Computed values

1. Cu₂MgGeTe₄ (110) (#82): DFT (r2SCAN) E_surf 0.41 J m⁻²
2. V₈Sn (101̄1) (#148): DFT-PBEsol E_surf 2.34 J m⁻²
3. C₅N₄ (321) (#217): DFT (r2SCAN) E_surf 0.09 J m⁻²
4. Sc5Al2O2 (Imma), (121) surface: DFT (r2SCAN) E_surf 1.25 J m⁻²
5. YMg4Pd (Pmma), (201) surface: DFT (r2SCAN) E_surf 1.00 J m⁻²
6. dolomite CaMg(CO3)2 (R-3), (10-14) surface: r²SCAN+rVV10 E_surf 0.70 J m⁻²
7. NaBi₂FeO₆ (102) (#4): r²SCAN+U E_surf 0.78 J m⁻²
8. CaLa₂Sb₂ (114) (#139): r²SCAN+rVV10 E_surf 0.74 J m⁻²
9. Mg₁₃Ir₃ (314̄2) (#167): DFT (r2SCAN) E_surf 1.08 J m⁻²
10. Cd₃ZnSe₄ (110) (#121): r²SCAN+rVV10 E_surf 0.49 J m⁻²
11. HfRuGa (202̄1) (#189): DFT (r2SCAN) E_surf 1.96 J m⁻²
12. fcc Ca (Fm-3m), (331) surface: DFT (r2SCAN) E_surf 0.57 J m⁻²
13. MnNi₅As (001) (#123): DFT (r2SCAN) E_surf 1.45 J m⁻²
14. Chevrel phase LiMo₆Se₈ (21̄1̄3): DFT (r2SCAN) (remark: perhaps lowered by a distortion) E_surf 0.39 J m⁻²
15. KBrO₄ (potassium perbromate) (#62), (102) facet: DFT (r2SCAN) E_surf 0.34 J m⁻²
16. Sr₂Ga₃Sn (110) (#69): DFT (r2SCAN) E_surf 0.82 J m⁻²
17. Pb₂ScSbO₆ (lead scandium antimonate) (#15), (113̄) facet: DFT (r2SCAN) E_surf 1.00 J m⁻²
18. Pt2Ge (I4/mmm), (114) surface: DFT (r2SCAN) E_surf 1.28 J m⁻²
19. MgNi₅B₂ (121) (#71), no spin: DFT (r2SCAN) E_surf 2.03 J m⁻²
20. ScTaRu₂ (111) (#225): DFT-PBEsol E_surf 2.84 J m⁻²
21. defect chalcopyrite mercury selenogallate (101): DFT (r2SCAN) E_surf 0.39 J m⁻²
22. BaInO₃ (110) (#221): DFT (r2SCAN) E_surf 0.80 J m⁻²
23. CsCl-type CaPd (Pm-3m), (111) surface: DFT (r2SCAN) E_surf 0.90 J m⁻²
24. Rh₂ZrSi (121) (#62): DFT (r2SCAN) E_surf 2.17 J m⁻²